Crystal  Method  Remark  Result
Ag₃Sn (100)/Cu (111) junction, lattice match 3  r²SCAN+rVV10  -  work of separation 2.29 J/m²; shortest distance across 2.53 Å; contact potential -0.467 eV
Lu₂Sn₂O₇ (110)/Li₂S (110) junction  r²SCAN+rVV10  -  work of separation 0.871 J/m²; shortest distance across 1.82 Å; interface dipole -0.0539 eV
hexagonal BN (0001)/GeS (100) junction  r²SCAN+rVV10  -  work of separation 0.353 J/m²; shortest distance across 3.36 Å; interface dipole -0.279 eV
Sn(100) on TaN-ended TaN(11−21) (ε-TaN structure)  r²SCAN+rVV10  -  work of separation 1.79 J/m²; work of adhesion (at most twice the metal's surface energy) 1.19 J/m²; contact angle 0 degrees; spacing 2.51 Å
RuB₂ (001)/NbO₂ (100) junction  r²SCAN+rVV10  this method failed a lab check: work of separation  work of separation 1.32 J/m²
RhSi (100)/PaAs (100) junction  r²SCAN+rVV10  -  work of separation 2.30 J/m²; shortest distance across 2.58 Å; contact potential 1.28 eV
δ-NbN (100)/LiGa (111) junction  r²SCAN+rVV10  -  work of separation 1.41 J/m²; shortest distance across 1.89 Å; contact potential -0.0809 eV
Ta₂B (001)/Cu (100) junction  r²SCAN+rVV10  -  work of separation 4.73 J/m²; shortest distance across 2.23 Å; contact potential 0.678 eV
Ni₂Si (001)/CuAl (112̄) junction  r²SCAN+rVV10  -  work of separation 3.71 J/m²; shortest distance across 2.31 Å; contact potential 0.451 eV
P42/mnm CrO2(100) on Pm-3m ScPt3(100)  r²SCAN+rVV10  -  work of separation 3.15 J/m²; shortest distance across 1.97 Å; contact potential 1.87 eV
YIr₂ (100)/Sb₂S₃ (100) junction  r²SCAN+rVV10  this method failed a lab check: work of separation  work of separation 2.46 J/m²
KErS₂ (0001)/SnSe₂ (0001) junction  r²SCAN+rVV10  -  work of separation 0.486 J/m²; shortest distance across 3.44 Å; interface dipole -3.88 eV